| compound | system | theory | remark | TS bond length of the reacting H–Cl pair [Å] | TS bond length of the reacting Mo–O pair [Å] | TS bond length of the reacting O–H pair [Å] | TS bond length of the reacting Mo–Cl pair [Å] |
|---|---|---|---|---|---|---|---|
| OH-terminated amorphous SiO$_{2}$ (4.1 OH nm⁻²) | reaction O-H* + MoCl5 → O-MoCl4* + HCl at a full inhibitor layer of trimethoxy(phenyl)silane (bound by SiPh(OMe)3 + H* → SiC8H11O2* + CH4O; 2.1 per nm²), less one molecule per cell,, in-plane cell area 1.45 nm² | r²SCAN+rVV10 | one patch of a glass that a learned potential made; the reference layer relaxed to a lower form; the slab has a lower form | 1.46 | 1.97 | 1.33 | 2.66 |